SiBr2I adsorbed on Si/Ti-terminated C54-TiSi2(131) (axes a < b < c)
functional: rev-vdW-DF2
remark: some starts fell apart, so it may be short-lived
shortest interfacial Si–Ti bond, adsorbate Si to surface Ti: 2.53 Å
shortest adsorbate-surface Si-Si bond length: 2.90 Å
shortest interfacial Br–Ti bond, adsorbate Br to surface Ti: 2.51 Å
shortest interfacial I–Ti bond, adsorbate I to surface Ti: 2.82 Å
r$_{max}$(Br–Si), adsorbate-internal bonds: 2.65 Å
d(Si–I) in the adsorbate: 2.77 Å